First-principles data

Crystal	Space group	Functional	Calculated band gap Eg [eV]
orthorhombic Cs2P3	Fmmm	PBE0	2.2
AlZrTe	P4/nmm	r2SCAN meta-GGA	0.0